Simulation summary

We ran MACE-MPA-0+D3(BJ) (machine-learned potential) on the tetragonal zirconium silicon selenide(101) surface (#129) (13.2 Å film) and found that its surface energy is 1.70 J/m².